First-principles data

We ran r2SCAN with spin–orbit coupling on Mg₃MnNi₈ [R3m] and found that its orbital moments (spins along c, Mn) is 0.013 μB and its orbital moments (spins along a, Mn) is 0.013 μB.

When valence-band holes in hR3-calcium disilicide is calculated with HSE06 with spin–orbit coupling, the Seebeck coefficient at 600 K (doping 1e+18 per cm³) is -46 μV/K, the Seebeck coefficient at 600 K (doping 1e+19 per cm³) is -46 μV/K, the Seebeck coefficient at 600 K (doping 1e+20 per cm³) is -42 μV/K and the Seebeck coefficient at 600 K (doping 1e+21 per cm³) is 15 μV/K.

When electrons in Sr2Mg2As3 [C2/m] is calculated with r2SCAN with spin–orbit coupling (remark: The undoped crystal's own electrons and holes change the coefficient by 10 μV/K or more up to 10¹⁸ per cm³ at 600 K and up to 10¹⁹ at 900 K, and the second set's often at heavier doping and lower temperature too. Those values hang on the gap, and on giving electrons and holes the same relaxation time. r2SCAN usually makes a gap too narrow. HSE06 gives these bands a gap of 1.00 eV), the Seebeck coefficient at 300 K (doping 1e+21 per cm³) is 1 μV/K.

When LuCoSi [Pnma] is calculated with r²SCAN (remark: The state that began with all its spins parallel has moments of quite other sizes, and lies 19 meV per spin above this order in r2SCAN, which is far less than in the model. So its spins don't follow the model, and none of these values can be relied on), the Neel temperature is 131 K.

We ran r2SCAN with HSE06 band edges on hydrogen in an interstitial position in perovskite barium tin oxide (in the growth environment that most promotes this defect) and found that its formation energy with Fermi level in mid gap is -0.19 eV.

When Sr₃Al₂TiO₉ [P-3m1] is calculated with r²SCAN, the Curie temperature is 156 K.

We ran r²SCAN on Na6PuO6 [R-3] and found that its sizes of spin moments (with spin-orbit coupling, Pu) is 0.00 μB and its net spin moment (with spin-orbit coupling) is 0.00 μB per formula unit.

When PdPtBi [C2/m] is calculated with r²SCAN, the field gradient's asymmetry (Pd) is 0.41, the highest NQR line (Pd) is 6.40 MHz, the field gradient Vzz (Pt) is -12.6 ×10²¹ V/m² and the field gradient's asymmetry (Pt) is 0.73.